Calculated properties

Compound  Space group  System  Theory  Result
Heusler LiPd2Ga  Fm-3m  -  PBEsol  density of states within about 0.2 eV of the Fermi level 0.439 states/eV per atom; mean Fermi velocity 6.308 10⁵ m/s
Ru2CoPd  P4/mmm  on the lattice of Fe2CoPd  PBE  density of states within about 0.2 eV of the Fermi level 1.403 states/eV per atom; mean Fermi velocity 3.120 10⁵ m/s; spin polarisation near the Fermi level -17.54 %; largest spin moment on one atom 1.159 μB
PtNiGeSi  Pm, no. 6  biaxially strained by +1% in the (100) plane  PBEsol  density of states within about 0.2 eV of the Fermi level 0.266 states/eV per atom; mean in-plane stress, positive in tension 2.446 GPa
In₄SbBi₃  Amm2, no. 38  +0.8% uniaxial strain parallel to [010]  PBE  density of states within about 0.2 eV of the Fermi level 0.293 states/eV per atom
TiSTe  P6̄m2, no. 187  -  rVV10  density of states within about 0.2 eV of the Fermi level 0.757 states/eV per atom; spin polarisation near the Fermi level 23.13 %; largest spin moment on one atom 0.130 μB
InGa  Aem2, no. 39  -  LDA  density of states within about 0.2 eV of the Fermi level 0.221 states/eV per atom
MnVCS  P3m1, no. 156  (0001) plane strained biaxially by +2.4%, remaining dimensions unchanged  PBEsol  density of states within about 0.2 eV of the Fermi level 0.692 states/eV per atom; spin polarisation near the Fermi level -15.83 %; largest spin moment on one atom 2.203 μB; mean in-plane stress, positive in tension 8.060 GPa
Ta5WN3  Cm  -3% biaxial strain in the (100) plane  PBE  density of states within about 0.2 eV of the Fermi level 0.428 states/eV per atom; energy relative to the unstrained cell 43.82 meV/atom; mean in-plane stress, positive in tension -17.87 GPa
HgPtAs2  R3m  -  PBE  density of states within about 0.2 eV of the Fermi level 0.532 states/eV per atom; mean Fermi velocity 6.080 10⁵ m/s
CoAl (cobalt monoaluminide)  R3̄m, no. 166  biaxially strained by -0.5% in the (0001) plane  LDA  density of states within about 0.2 eV of the Fermi level 0.918 states/eV per atom; mean Fermi velocity 2.577 10⁵ m/s; spin polarisation near the Fermi level -39.16 %; largest spin moment on one atom 1.245 μB
TiTaO4  Cmmm  on the lattice of YTaO4  PBEsol  density of states within about 0.2 eV of the Fermi level 0.643 states/eV per atom; spin polarisation near the Fermi level 80.29 %; largest spin moment on one atom 0.727 μB
CuSnO₂  Imma, no. 74  -  LDA  density of states within about 0.2 eV of the Fermi level 0.525 states/eV per atom; largest spin moment on one atom 0.000 μB